NaGaAsH (P63mc) by PBEsol -> extinction coefficient at 193 nm 2.340
CoNi3Al4 (Pmmm) by MEAM (force field) -> volume 12 Å³/atom
PbTaNbO6 (P-1), P-1-type order, 67% pairs of dissimilar atoms by HSE06 -> volume 15 Å³/atom
RbTl2TaSe4 (I-42m) by GAM -> mean electron effective mass 2.19 m_e
TaCoNi (Cmcm) by LDA -> volume 12 Å³/atom
Cu2CdSiTe4 (Ama2) by HSE06 -> density 5.679 g/cm³, mean distance to the nearest neighbour 2.589 Å, lattice constant a 8.626 Å, lattice constant b 8.665 Å, lattice constant c 12.17 Å; vs measured: Cu2CdSiTe4 (stannite, I-42m): density 5.86 g/cm³ (300 K, X-ray)
Y2Au4In3 (P-3m1) by AM05 (remark: doubtful: it includes the strain energy of another functional's geometry) -> formation energy -0.6 eV/atom
Cu3NbO4 (I-42m) by PBEsol -> volume 12 Å³/atom